Crystal  Space group  Case  Functional  Remark  Result
VNi$_{2}$Si$_{3}$  R3m, No. 160  $\mathrm{As_{Si}}$ (site 2 of 3), substitution level 1/12  DFT (LDA)  doubtful: it includes the strain energy of another functional's geometry  substitution energy 0.93 eV
In$_{3}$Al$_{2}$BAs$_{6}$  Cm, No. 8  -  DFT-HSE06  -  density 5.002 g/cm³; mean distance to the nearest neighbour 2.392 Å; lattice constant a 21.05 Å; lattice constant b 4.047 Å; lattice constant c 7.082 Å; β of the conventional cell 109.1 °
Pd$_{2}$Te$_{3}$  R$\bar{3}$m, No. 166  -  SevenNet-0 (machine-learned potential)  -  volume 24.7 Å³ per atom
Hf3MnIr2  P4/mmm  neutral B interstitial, 24-atom cell  DFT-HSE06  -  density of states within about 0.4 eV of the Fermi level 0.354 states/eV per atom
Y$_{4}$RuIr$_{2}$  R$\bar{3}$m, No. 166  (0001) face, film thickness 15.5 Å  DFT-r2SCAN  -  theoretical band gap 0.00 eV
TaNb$_{7}$N$_{4}$  P3m1, No. 156  $\mathrm{B_{N}}$ (site 2 of 4), substitution level 1/16  DFT-PBEsol  -  density of states within about 0.4 eV of the Fermi level 0.407 states/eV per atom
Sc$_{4}$Ti$_{2}$Zn$_{7}$  R3m, No. 160  -  DFT-HSE06  -  theoretical band gap 0.00 eV
Ti$_{6}$VRh$_{5}$  C2/m, No. 12  $\mathrm{Cu_{Rh}}$ (next to 4 Rh, 8 Ti and 2 V), substitution level 1/15  DFT-PBEsol  -  substitution energy 1.43 eV
alpha-PbO  P4/nmm  Ti substituting for Pb, 1 in 16  r2SCAN+rVV10  -  lattice constant a 3.970 Å; lattice constant c 4.948 Å; mean distance from the doped site to its 4 nearest neighbours 1.939 Å; change in volume per atom -1.683 %
In5GaSe3S3  P1  neutral In interstitial, 36-atom cell, from the pure elements  vdW-DF2  doubtful: it includes the strain energy of another functional's geometry  defect formation energy 2.29 eV
ScTi$_{7}$Mo$_{2}$Al$_{6}$  C2, No. 5  -  DFT-r2SCAN  doubtful: the average over energy may be far from the value at the Fermi level itself, and can even change the other way  density of states within about 0.4 eV of the Fermi level 0.665 states/eV per atom
Sb$_{2}$S$_{2}$Te  R$\bar{3}$m, No. 166  -  r2SCAN+D4  -  theoretical band gap 0.91 eV
Ti$_{2}$VSi$_{2}$Ge  Cmmm, No. 65  -  DFT-HSE06  -  density of states within about 0.2 eV of the Fermi level 0.412 states/eV per atom
Nb$_{2}$BAs  P6$_{3}$/mmc, No. 194  -  DFT-HSE06  doubtful: it includes the strain energy of another functional's geometry  energy of formation -0.87 eV per atom
YInO$_{3}$  P6$_{3}$cm, No. 185  $\mathrm{Pd_{In}}$, substitution level 1/6  r2SCAN+D3(BJ)-ATM  -  net spin moment of the cell 1 μB; largest spin moment on one atom 0.574 μB
HgZn$_{4}$S$_{3}$Se$_{2}$  Imm2, No. 44  (1 0 0) face, film thickness 5.9 Å  DFT (LDA)  -  surface energy 0.57 J/m²
ReCoBa₂O₆  Fm-3m, cubic  neutral cobalt vacancy, 40-atom cell  vdW-DF2  not the ground state  net spin moment of the cell 7 μB; largest spin moment on one atom 2.336 μB
Cu2O  P43212  (101) surface, 3.5 Å film  r2SCAN+D3(BJ)-ATM  -  density of states within about 0.2 eV of the Fermi level 0.652 states/eV per atom
Pt$_{8}$In  I4/mmm, No. 139  (1 0 0) face, film thickness 8.4 Å  DFT-HSE06  doubtful: it includes the strain energy of another functional's geometry  surface energy 2.07 J/m²
SrCeI$_{4}$  C2/c, No. 15  (1 0 0) face, film thickness 4.2 Å  DFT-PBEsol  -  work function 3.71 eV
Sr$_{2}$Pt$_{4}$CuAl$_{3}$  P$\bar{4}$m2, No. 115  $\mathrm{V_{Al}}$[0] (4-fold site), 30-atom supercell, referenced to the pure elements  WC  doubtful: it includes the strain energy of another functional's geometry  defect formation energy 2.33 eV
HfZrTaSe6  Cm  -  rMGGAC  -  density of states within about 0.4 eV of the Fermi level 0.342 states/eV per atom
SrPt$_{6}$Ga$_{4}$  P$\bar{6}$m2, No. 187  $\mathrm{Pb_{Ga}}$ (9-fold site), substitution level 1/12  PET-OMat-S (machine-learned potential)  -  substitution energy 2.33 eV
Sc$_{3}$Ru$_{2}$Ni  P4/mmm, No. 123  -  DFT-PBEsol  -  lattice constant a 3.173 Å; lattice constant c 9.331 Å; density 6.995 g/cm³; mean distance to the nearest neighbour 2.712 Å; mean distance from Sc to its 8 nearest neighbours 2.730 Å
Sr2TiPtO6  I4/m  (100) surface, 11.0 Å film  DFT-PBEsol  -  theoretical band gap 0.55 eV
BeNaAgSiSe4  I-4  -  DFT-PBEsol  -  elastic constant C33 44.86 GPa; elastic constant C44 18.32 GPa; highest zone-centre vibration of the computed cell 502.8 cm⁻¹; Poisson's ratio (Hill average) 0.387; longitudinal speed of sound in a polycrystal 3.799 km/s; transverse speed of sound in a polycrystal 1.629 km/s
Cd4Zr3ScBi4  I-42m  -  BEEF-vdW  -  density of states within about 0.4 eV of the Fermi level 0.602 states/eV per atom; energy of mixing from CdScBi and CdZrBi in the P4/nmm structure 16.05 meV/atom
La$_{12}$In$_{3}$Al  P4/mmm, No. 123  $\mathrm{Sr_{La}}$ (site 3 of 5), substitution level 1/24  DFT-PBEsol  -  density of states within about 0.4 eV of the Fermi level 1.191 states/eV per atom
Hf6O  C2/m  -  MGGAC  -  density of states within about 0.4 eV of the Fermi level 0.486 states/eV per atom
Ti$_{4}$MnCu  P4/mmm, No. 123  $\mathrm{Zr_{Ti}}$ (13-fold site), substitution level 1/16  r2SCAN+SOC  -  substitution energy 0.49 eV
Nb6Zr2VCr3  Cmmm  -  DFT-PBEsol  -  mean distance from Zr to its 8 nearest neighbours 2.886 Å
GaCuSiO₄  I2₁2₁2₁, orthorhombic  antimony on the silicon site, 1 in 4  sX-LDA  -  theoretical gap between filled and empty levels 2.597 eV; net spin moment of the cell 1 μB; largest spin moment on one atom 0.857 μB